CdMg2O3 in P-3m1 by SevenNet-l3i5 (machine-learned potential) → formation energy from the elements -2.10 eV atom⁻¹
ordered SnS0.8Se0.2 in R-3m by N12 → formation energy from the elements -0.36 eV atom⁻¹
LaLuP2 in R-3m by DFT-r2SCAN → formation energy from the elements -1.78 eV atom⁻¹
Pb4CdSe5 in R-3m by PET-OMAD-S (machine-learned potential) → formation energy from the elements -0.52 eV atom⁻¹
LiBa2CuSb2 in P-6m2 by PET-MAD-S 1.6+D3(BJ) (machine-learned potential) → formation energy from the elements -0.98 eV atom⁻¹
Ti3Al in P63/mmc by DFT-PBEsol → formation energy from the elements -0.29 eV atom⁻¹; vs measured: formation enthalpy = -101.2 kJ/mol (from fcc Al and alpha-Ti)
Y4Au3Zn in P4/mmm by AM05 → formation energy from the elements -0.72 eV atom⁻¹
Pb4HgS5 in I4 by r²SCAN+rVV10+SOC → formation energy from the elements -0.51 eV atom⁻¹
Ta4Nb5 in P-3m1 by DFT-r2SCAN → formation energy from the elements 0.00 eV atom⁻¹
ordered MgTe0.2Se0.8 in Immm by r²SCAN+D3(BJ) → formation energy from the elements -1.37 eV atom⁻¹
pyrite-type platinum diphosphide in Pa-3 by rSCAN (remark: doubtful: it includes the strain energy of another functional's geometry) → formation energy from the elements -0.77 eV atom⁻¹
Ti2Si3C5 in R3m by DFT-PBEsol → formation energy from the elements -0.17 eV atom⁻¹
TaZrN2 in P-62m by DFT-HSE06 (remark: doubtful: it includes the strain energy of another functional's geometry) → formation energy from the elements -1.27 eV atom⁻¹
AgAu in P4/nmm by DFT-PBEsol → formation energy from the elements -0.03 eV atom⁻¹; vs measured: Ag0.5Au0.5 (alloy, Fm-3m): formation enthalpy = -0.95 kcal/mol (solid solution)
BaZn2PtAu in I4mm by rVV10 → formation energy from the elements -0.63 eV atom⁻¹
Ni7Au in Fm-3m by DFT-HSE06 (remark: doubtful: the cells may be in different spin or electronic states, so their differences needn't come from the stated change) → formation energy from the elements -0.10 eV atom⁻¹